{"compound": "Mg-substituted polar orthorhombic Hf₀.₅Zr₀.₅O₂ with Mg on 3.12% of cation sites and 1.56% of the O sites vacant to compensate it", "system": "(001) film at 0% biaxial strain, one quasi-random Zr16Hf15MgO63 cell, uniform polarization reversal with oxygen crossing the cation planes, through Pbcm", "method": "DFT (LDA)", "remark": "not checked against measurements", "switching barrier [meV per formula unit]": 146.2, "energy of the reversed state relative to the start, with the dopants left in place [meV per formula unit]": 0.4, "spontaneous polarization (half the charge switched along c) [μC/cm²]": 66.0}
{"compound": "the reaction H2O* → OH* + H* on Ir(211)", "method": "optB88-vdW//rev-vdW-DF2", "remark": "the same calculation in rev-vdW-DF2 missed its lab check", "activation barrier from the adsorbed reactant [eV]": 0.63, "energy of the transition state relative to the gas-phase reactant [eV]": -0.07}
{"compound": "hydrogenated amorphous SiC with 42 atomic percent hydrogen (simulated as Si₄₀C₄₄H₆₀)", "system": "reaction Si-H + H2O → Si-OH + H2 of one molecule with one Si-H bond, at one 1.48 Å bond picked as typical, with the attacked Si bonded to H at 1.48, C at 1.87, C at 1.89 and C at 1.90 Å, and the leaving H to 1 Si", "method": "r²SCAN on r²SCAN+rVV10 geometries", "remark": "not checked against measurements; the glass is a bond-switching model", "energy of the molecule beside the bond before it reacts (relative to the free gas and the empty glass) [eV]": -0.14}
{"compound": "gaseous InCp", "method": "PBE0-D3(BJ)", "dipole moment [D]": 0.94, "HOMO energy [eV]": -6.61, "calculated HOMO-LUMO gap [eV]": 5.97, "zero-point energy [kJ/mol]": 217.6, "standard entropy at 298 K [J/(mol K)]": 312, "harmonic wavenumber of the strongest infrared band [cm-1]": 795}
{"compound": "N on O's site in amorphous In-Ga-Zn oxide (In:Ga:Zn = 1:1:2)", "system": "at an O site originally bonded to Zn at 1.97 Å, In at 2.12 Å, In at 2.17 Å, In at 2.30 Å", "method": "hybrid DFT (HSE06)", "remark": "a learned potential made the glass; not checked against measurements, and a related check on crystals missed; the RPA puts such levels lower in energy; one site in one model", "transition level below conduction band (+1/-1) [eV]": 0.98}
{"compound": "polar orthorhombic (Pca21) HfO₂ with C on 3.12% of the cation sites", "system": "stress-free, one quasi-random Hf31CO64 cell, lowest unconstrained path found for polarization reversal in 32 formula units", "method": "r²SCAN+rVV10", "volume per cation site (at the transition state) [Å³]": 33.05, "calculated band gap (at the transition state) [eV]": 3.6}
{"compound": "a-In-Ga-Zn-O (In:Ga:Zn = 1:2:1) containing an O_i defect", "system": "at a site where it rests at charge 0 as a peroxide ion, with O bonded to Zn at 2.04 Å, Zn at 2.04 Å, Zn at 2.05 Å, and O bonded to Ga at 2.01 Å, In at 2.20 Å", "method": "HISS", "remark": "a learned potential made the glass; not checked against measurements, and a related check on crystals missed; one site in one model; includes a lasting rearrangement of the glass", "transition level below conduction band (0/-2) [eV]": 1.63, "transition level above valence band (0/-2) [eV]": 2.00}
{"compound": "perovskite SrHfO₃ supercell of 8 formula units with 1 Hf replaced by Ga and 1 H added interstitially", "system": "lowest arrangement found, stress-free, space group P1, pseudocubic axes a ≤ b ≤ c", "method": "r²SCAN+rVV10", "remark": "not checked against measurements; includes local shifts around the defects", "mean polar displacement of Hf along a [Å]": 0.000, "mean polar displacement of Hf along b [Å]": 0.002, "mean polar displacement of Hf along c [Å]": 0.018, "ionic polarization from formal charges [μC/cm²]": 1.2}
{"compound": "zincblende GeSi", "system": "silicon monovacancy (V_Si), ordered model, charge +2, no free-carrier scattering", "method": "r²SCAN + T-matrix and Boltzmann transport", "remark": "this method missed its lab check on dopants that give free carriers; the change in the bonds probably reaches beyond the atoms calculated; rough, as it's largely extrapolated to long waves; the real, disordered material conducts heat much less well; a lower structure may have been missed; this charge state may not be the stable one; rough, as an atom is too loosely held to be harmonic; sensitive to a small gap between the defect's levels", "lattice thermal conductivity at 300 K (1e21 defects/cm³) [W/(m K)]": 6.88}
{"compound": "gaseous Ir(EtCp)(C2H4)", "system": "name: (ethylcyclopentadienyl)(ethylene)iridium", "method": "binary-encounter-Bethe (BEB) theory on Hartree-Fock orbitals with an ωB97M-V threshold", "remark": "not checked against measurements; Hartree-Fock's electronic state may differ from DFT's", "total electron-impact ionization cross section at 8 eV [Å²]": 0.281, "total electron-impact ionization cross section at 10 eV [Å²]": 0.973, "total electron-impact ionization cross section at 12 eV [Å²]": 2.42, "total electron-impact ionization cross section at 15 eV [Å²]": 5.19, "total electron-impact ionization cross section at 20 eV [Å²]": 10.9, "total electron-impact ionization cross section at 30 eV [Å²]": 19.2}
{"compound": "an extra F atom in amorphous Ti37Al27C36", "system": "in one cell, at the highest saddle of the easiest endless path, with nearby atoms Al 1.73, Ti 2.01, Al 2.54 Å away", "method": "DFT (r2SCAN)", "remark": "a learned potential made the glass", "Bader charge of F [e]": -0.97, "rough partial volume of F [Å³]": 14.8, "largest displacement of a host atom (one of Al) [Å]": 0.60}
{"compound": "B2H6 adsorbed on bare TiN(100)", "system": "coverage 0.86 per nm², intact", "method": "r²SCAN+rVV10", "remark": "this method missed its lab check", "adsorption energy (negative if bound) [eV]": -0.53}
{"compound": "clean (0001) surface of ruthenium", "system": "Si atom (bonded to H and 3 Cl) of intact adsorbed SiHCl3, coverage 0.99 per nm²", "method": "RPBE ΔSCF on r²SCAN+rVV10 geometries", "remark": "its lab check passed, but had no case like this; at best metastable, as a reacted form is lower", "core-level Si 2p3/2 binding energy (from the Fermi level, calibrated to one measured line) [eV]": 102.79}
{"compound": "ZrH + H⁺ + 2e⁻ channel in the electron ionization of gas-phase ZrH₂", "method": "PBE0-D3(BJ)//ωB97X-D3(BJ)", "remark": "not checked against measurements; a ground state's spin is unsure", "thermochemical threshold energy at 0 K [eV]": 16.50}
{"compound": "a-InGaZnO₄ at a low density of 5.53 g/cm³", "system": "In atom (bonded to 6 O at 2.05 to 2.34 Å), defect-free, quenched sample 5", "method": "r²SCAN with semicore states", "remark": "such values missed their lab check, which had only other elements; a learned potential made the glass", "quadrupole coupling C_Q of ¹¹⁵In [MHz]": 139}
{"compound": "gas-phase formation of Cl⁻ and CH₂Br from the loosely held adduct CH₂ClBr⁻", "method": "ωB97M-V//ωB97X-D3(BJ)", "remark": "not checked against measurements", "dissociation energy at 0 K [eV]": 0.72}